DFT results

HSE06 on r2SCAN+rVV10 geometries run on monoclinic (P21/c) Hf0.5Zr0.5O2 with Gd on 6.25% of the cation sites, Ce on 3.12% of the cation sites and compensating vacancies on 1.56% of the O sites, stress-free, one quasi-random Zr15Hf14Gd2CeO63 cell (remark: not checked against measurements) finished: energy relative to the polar Pca21 phase = -46.8 meV per formula unit
LDA run on antipolar Pbca phase of ZrO2 with uncompensated oxygen vacancies at 3.12% of the oxygen sites, variable-cell relaxation to zero stress, Zr32O62 supercell (remark: not checked against measurements) finished: energy relative to the polar Pca21 phase = -15.9 meV per formula unit
PBEsol run on antipolar Pbca HfO2 with a cation-site Si fraction of 3.12% and an uncompensated O-site vacancy fraction of 1.56%, relaxed lattice parameters and positions (zero stress), one Hf31SiO63 SQS, no configurational averaging (remark: not checked against measurements) finished: energy relative to the polar Pca21 phase = -10.9 meV per formula unit
r2SCAN+rVV10 run on Lu-doped tetragonal (P42/nmc) HfO2 with Lu on 6.25% of cation sites and compensating vacancies on 1.56% of O sites, relaxed lattice parameters and positions (zero stress), one Hf30Lu2O63 SQS, no configurational averaging (remark: this method missed its lab check) finished: energy relative to the polar Pca21 phase = 45.9 meV per formula unit
r2SCAN+rVV10 run on antipolar orthorhombic (Pbca) ZrO2 with Y on 12.5% of the cation sites and compensating vacancies on 3.12% of the O sites, with the dopants filling adjacent cation planes in turn, normal to the polar phase's b axis, variable-cell relaxation to zero stress, Zr28Y4O62 supercell (remark: not checked against measurements; the polar phase is strongly distorted) finished: energy relative to the polar Pca21 phase = -1.9 meV per formula unit
r2SCAN run on tetragonal (P42/nmc) Hf0.5Zr0.5O2 with Ca on 3.12% of the cation sites and compensating vacancies on 1.56% of the O sites, stress-free, one quasi-random Zr16Hf15CaO63 cell (remark: the same calculation in r2SCAN+rVV10 missed its lab check) finished: energy relative to the polar Pca21 phase = 39.1 meV per formula unit
HSE06 on r2SCAN+rVV10 geometries run on Ba-doped tetragonal (P42/nmc) ZrO2 with Ba on 9.38% of cation sites and compensating vacancies on 4.69% of O sites, relaxed lattice parameters and positions (zero stress), one Zr29Ba3O61 SQS, no configurational averaging (remark: the same calculation in r2SCAN+rVV10 missed its lab check; the polar phase is strongly distorted; the tetragonal cell is distorted, and is tetragonal only on average) finished: energy relative to the polar Pca21 phase = -48.6 meV per formula unit
LDA run on m-ZrO2 (space group P21/c) with substitutional La at 6.25% and Ce at 3.12% of cation sites plus charge-compensating vacancies at 1.56% of O sites, relaxed lattice parameters and positions (zero stress), one Zr29La2CeO63 SQS, no configurational averaging (remark: not checked against measurements) finished: energy relative to the polar Pca21 phase = -9.6 meV per formula unit
PBEsol run on monoclinic (P21/c) HfO2 with Ga on 18.8% of the cation sites and compensating vacancies on 4.69% of the O sites, stress-free, one quasi-random Hf26Ga6O61 cell (remark: not checked against measurements) finished: energy relative to the polar Pca21 phase = -78.3 meV per formula unit
HSE06 on r2SCAN+rVV10 geometries run on P42/nmc ZrO2 containing 6.25 cation% La, 6.25 cation% Gd and compensating vacancies on 3.12% of O sites, relaxed lattice parameters and positions (zero stress), one Zr28La2Gd2O62 SQS, no configurational averaging (remark: the same calculation in r2SCAN+rVV10 missed its lab check; the polar phase is strongly distorted) finished: energy relative to the polar Pca21 phase = -27.3 meV per formula unit
r2SCAN+rVV10 run on Ca-doped orthorhombic Pbcn HfO2 with 3.12% of cation sites doped and charge-compensating O vacancies on 1.56% of O sites, relaxed lattice parameters and positions (zero stress), one Hf31CaO63 SQS, no configurational averaging (remark: not checked against measurements) finished: energy relative to the polar Pca21 phase = 86.2 meV per formula unit
HSE06 on r2SCAN+rVV10 geometries run on antipolar orthorhombic (Pbca) HfO2 co-doped with 3.12 cat.% Lu and 3.12 cat.% Ta, relaxed lattice parameters and positions (zero stress), one Hf30LuTaO64 SQS, no configurational averaging (remark: not checked against measurements) finished: energy relative to the polar Pca21 phase = -13.4 meV per formula unit
HSE06 on r2SCAN+rVV10 geometries run on centrosymmetric orthorhombic (Pbcn) Hf0.5Zr0.5O2 with In dopants on 12.5% and Ta dopants on 12.5% of the metal sites, relaxed lattice parameters and positions (zero stress), one Hf12Zr12In4Ta4O64 SQS, no configurational averaging (remark: not checked against measurements) finished: energy relative to the polar Pca21 phase = -32.0 meV per formula unit
r2SCAN run on Ce-substituted Pbca HfO2 (antipolar orthorhombic), Ce/(all cations) = 12.5%, relaxed lattice parameters and positions (zero stress), one Hf28Ce4O64 SQS, no configurational averaging (remark: not checked against measurements) finished: energy relative to the polar Pca21 phase = -5.3 meV per formula unit
PBEsol run on P21/c monoclinic phase of Hf0.5Zr0.5O2 with Sb dopants at 12.5% of cation sites and charge-neutralizing O vacancies at 3.12% of sites, relaxed lattice parameters and positions (zero stress), one Hf14Zr14Sb4O62 SQS, no configurational averaging (remark: not checked against measurements) finished: energy relative to the polar Pca21 phase = -31.0 meV per formula unit
HSE06 on r2SCAN+rVV10 geometries run on Ga-Nb co-doped m-HfO2 (P21/c), 12.5 cat% Ga and 12.5 cat% Nb, relaxed lattice parameters and positions (zero stress), one Hf24Ga4Nb4O64 SQS, no configurational averaging (remark: not checked against measurements) finished: energy relative to the polar Pca21 phase = -67.6 meV per formula unit